Simulation summary

According to VASP (PBEsol, Makov-Payne), fourfold vacancy beside Sn in polar HfO2 at Δμ(O) = −2 eV (remark: Fermi level 2 eV below the conduction edge) has an energy of formation of 2.76 eV.